Calculated properties

At the r2SCAN on HSE06 geometries level, a Zr atom occupying an Al lattice site complexed with the N vacancy in wurtzite AlN (charge 0, spin 1, about Cs symmetry, nucleus: Al with 3 N at 1.89 to 1.92 Å, 2.84 Å from the atom with the most spin) shows a quadrupole coupling eQVzz/h of ²⁷Al of 6.60 MHz and a net spin on the atom (in its Voronoi cell) of 0.202 electrons.